{"compound": "triclinic Ta2V2C3", "space_group": "P-1, #2", "system": "zirconium replacing tantalum, substituted fraction x = 1/10", "method": "HSE06 hybrid DFT", "substitution energy [eV]": -0.36}
{"compound": "trigonal ordered Mg0.5Zn0.5S0.625Se0.375", "space_group": "P3m1, #156", "system": "copper replacing zinc (site 4 of 4), substituted fraction x = 1/12", "method": "r2SCAN meta-GGA", "substitution energy [eV]": 1.83}